## SrScSi4N7 (P63mc)
r2SCAN results
remark: signs depend on the cell's orientation
ionic contribution to the Pockels coefficient r33: 0.50 pm/V
ionic contribution to the Pockels coefficient r13: -0.13 pm/V
ionic contribution to the Pockels coefficient r51: 0.01 pm/V

## CaAgSb (P63mc)
r²SCAN and r²SCAN+rVV10 results
remark: signs depend on the cell's orientation
ionic contribution to the Pockels coefficient r13: -3.67 pm/V
ionic contribution to the Pockels coefficient r51: -0.85 pm/V
ionic contribution to the Pockels coefficient r33: -1.32 pm/V

## melilite-type Sr2ZnGe2O7
r2SCAN results
remark: signs depend on the cell's orientation
ionic contribution to the Pockels coefficient r41: 0.88 pm/V
ionic contribution to the Pockels coefficient r63: 0.05 pm/V

## SrAg2SiSe4 (#23)
r²SCAN and r²SCAN+rVV10 results
remark: signs depend on the cell's orientation
ionic contribution to the Pockels coefficient r52: 2.06 pm/V
ionic contribution to the Pockels coefficient r41: 1.50 pm/V
ionic contribution to the Pockels coefficient r63: 1.07 pm/V

## ordered In0.5Ga0.5N (#26)
r2SCAN results
remark: signs depend on the cell's orientation
ionic contribution to the Pockels coefficient r13: 1.08 pm/V
ionic contribution to the Pockels coefficient r51: 0.54 pm/V
ionic contribution to the Pockels coefficient r33: -1.43 pm/V
ionic contribution to the Pockels coefficient r23: 0.91 pm/V
ionic contribution to the Pockels coefficient r42: 0.68 pm/V

## CuBe2GaSe4 (#121)
r2SCAN results
remark: signs depend on the cell's orientation
ionic contribution to the Pockels coefficient r63: -0.13 pm/V
ionic contribution to the Pockels coefficient r41: -0.07 pm/V

## CsCa(CO3)F (P-62m)
r2SCAN results
remark: signs depend on the cell's orientation
ionic contribution to the Pockels coefficient r11: -0.98 pm/V

## Zn2InSbO6 (#146)
r2SCAN results
remark: signs depend on the cell's orientation
ionic contribution to the Pockels coefficient r13: -1.67 pm/V
ionic contribution to the Pockels coefficient r33: -1.22 pm/V
ionic contribution to the Pockels coefficient r51: -0.48 pm/V
ionic contribution to the Pockels coefficient r11: -0.22 pm/V
ionic contribution to the Pockels coefficient r22: 0.36 pm/V
ionic contribution to the Pockels coefficient r41: 0.00 pm/V

## ZnBeTe2 (#122)
r²SCAN and r²SCAN+rVV10 results
remark: signs depend on the cell's orientation
ionic contribution to the Pockels coefficient r63: -0.01 pm/V
ionic contribution to the Pockels coefficient r41: 0.26 pm/V

## BaCaZnP2 (#36)
r²SCAN and r²SCAN+rVV10 results
remark: signs depend on the cell's orientation
ionic contribution to the Pockels coefficient r33: 2.25 pm/V
ionic contribution to the Pockels coefficient r13: -0.48 pm/V
ionic contribution to the Pockels coefficient r51: -0.34 pm/V
ionic contribution to the Pockels coefficient r42: -0.57 pm/V
ionic contribution to the Pockels coefficient r23: -0.22 pm/V

## ordered Cd0.25Zn0.75O (#31)
r2SCAN results
remark: signs depend on the cell's orientation
ionic contribution to the Pockels coefficient r33: 1.90 pm/V
ionic contribution to the Pockels coefficient r23: -0.18 pm/V
ionic contribution to the Pockels coefficient r13: -0.17 pm/V
ionic contribution to the Pockels coefficient r42: -0.39 pm/V
ionic contribution to the Pockels coefficient r51: -0.45 pm/V

## Pb3Zn3WO6(PO4)2 (#150)
r2SCAN results
remark: signs depend on the cell's orientation
ionic contribution to the Pockels coefficient r11: 5.45 pm/V
ionic contribution to the Pockels coefficient r41: 0.38 pm/V

## Pb4TiO6 (#9)
r2SCAN results
remark: signs depend on the cell's orientation
ionic contribution to the Pockels coefficient r33: 4.52 pm/V
ionic contribution to the Pockels coefficient r11: -2.67 pm/V
ionic contribution to the Pockels coefficient r23: -2.01 pm/V
ionic contribution to the Pockels coefficient r13: 1.62 pm/V
ionic contribution to the Pockels coefficient r62: 1.32 pm/V
ionic contribution to the Pockels coefficient r31: -1.70 pm/V

## TeSe2 (#4)
r²SCAN and r²SCAN+rVV10 results
remark: signs depend on the cell's orientation
ionic contribution to the Pockels coefficient r22: 19.6 pm/V
ionic contribution to the Pockels coefficient r32: -0.29 pm/V
ionic contribution to the Pockels coefficient r12: 4.15 pm/V
ionic contribution to the Pockels coefficient r52: 4.25 pm/V
ionic contribution to the Pockels coefficient r61: 2.30 pm/V
ionic contribution to the Pockels coefficient r41: 1.65 pm/V

## lithium iodate (LiIO3) (#33)
r2SCAN results
remark: signs depend on the cell's orientation
ionic contribution to the Pockels coefficient r33: 3.88 pm/V
ionic contribution to the Pockels coefficient r51: 2.39 pm/V
ionic contribution to the Pockels coefficient r23: 3.07 pm/V
ionic contribution to the Pockels coefficient r42: 2.11 pm/V
ionic contribution to the Pockels coefficient r13: 0.44 pm/V

## ordered Mg0.5Hg0.5S (#26)
r2SCAN results
remark: signs depend on the cell's orientation
ionic contribution to the Pockels coefficient r33: 4.03 pm/V
ionic contribution to the Pockels coefficient r23: -2.74 pm/V
ionic contribution to the Pockels coefficient r51: -2.76 pm/V
ionic contribution to the Pockels coefficient r42: -0.74 pm/V
ionic contribution to the Pockels coefficient r13: -0.74 pm/V

## ZnBeSi2N4 (#82)
r2SCAN results
remark: signs depend on the cell's orientation
ionic contribution to the Pockels coefficient r13: -0.12 pm/V
ionic contribution to the Pockels coefficient r41: 0.39 pm/V
ionic contribution to the Pockels coefficient r63: 0.41 pm/V
ionic contribution to the Pockels coefficient r51: -0.06 pm/V

## MgCdS2 (Cm)
r2SCAN results
remark: signs depend on the cell's orientation
ionic contribution to the Pockels coefficient r11: 0.56 pm/V
ionic contribution to the Pockels coefficient r42: -0.50 pm/V
ionic contribution to the Pockels coefficient r23: -0.45 pm/V
ionic contribution to the Pockels coefficient r31: -0.17 pm/V
ionic contribution to the Pockels coefficient r53: -0.16 pm/V
ionic contribution to the Pockels coefficient r62: -0.22 pm/V

## CZSiS (Cu2ZnSiS4) (#31)
r2SCAN results
remark: signs depend on the cell's orientation
ionic contribution to the Pockels coefficient r33: -0.70 pm/V
ionic contribution to the Pockels coefficient r23: 0.55 pm/V
ionic contribution to the Pockels coefficient r51: 0.59 pm/V
ionic contribution to the Pockels coefficient r42: 0.35 pm/V
ionic contribution to the Pockels coefficient r13: 0.12 pm/V

## Li2CaHfF8 (#82)
r2SCAN results
remark: signs depend on the cell's orientation
ionic contribution to the Pockels coefficient r51: 0.65 pm/V
ionic contribution to the Pockels coefficient r13: 0.18 pm/V
ionic contribution to the Pockels coefficient r63: 0.19 pm/V
ionic contribution to the Pockels coefficient r41: -0.21 pm/V

## Ag3VSe2S2 (#35)
r²SCAN and r²SCAN+rVV10 results
remark: signs depend on the cell's orientation
ionic contribution to the Pockels coefficient r33: -0.20 pm/V
ionic contribution to the Pockels coefficient r13: 0.48 pm/V
ionic contribution to the Pockels coefficient r51: -0.10 pm/V
ionic contribution to the Pockels coefficient r23: 0.00 pm/V
ionic contribution to the Pockels coefficient r42: -0.18 pm/V

## Sn3W(PO4)6 (#146)
r2SCAN results
remark: signs depend on the cell's orientation
ionic contribution to the Pockels coefficient r33: 0.45 pm/V
ionic contribution to the Pockels coefficient r13: -0.77 pm/V
ionic contribution to the Pockels coefficient r22: -0.33 pm/V
ionic contribution to the Pockels coefficient r11: 0.13 pm/V
ionic contribution to the Pockels coefficient r51: 0.20 pm/V
ionic contribution to the Pockels coefficient r41: -0.08 pm/V

## ZnBeO2 (#122)
r2SCAN results
remark: signs depend on the cell's orientation
ionic contribution to the Pockels coefficient r63: 0.88 pm/V
ionic contribution to the Pockels coefficient r41: 0.79 pm/V

## zinc-blende carborundum
r2SCAN results
remark: signs depend on the cell's orientation
ionic contribution to the Pockels coefficient r41: 0.41 pm/V